DFT results

crystal, space group, case, method, mean atomic volume [Å3/atom]
rocksalt CaSe, Fm-3m, pressurized to 1 GPa, PBEsol+D3, 24.5